Calculated properties

formula, space group, system, method, formation energy [eV/atom]
O32PtSi15, "C2/m, monoclinic", -, r2SCAN0, -2.73
FeCu2Al2, I4/mmm, no spin, DFT-r2SCAN, -0.21
As5Lu3O12, "P1, triclinic", -, DFT-HSE06, -2.18
CdCm2Se4, Fd-3m, -, r2SCAN+rVV10, -1.63
FHNa2O12Sb2Te2, "Imm2, orthorhombic", -, DFT-r2SCAN, -1.49
SSeW, "R3m, rhombohedral", -, DFT-r2SCAN, -0.75
Ba2N2Nd, "P-3m1, trigonal", -, r2SCAN+rVV10, -1.01
SSeSiZr2, "P4/nmm, tetragonal", -, DFT-r2SCAN, -1.43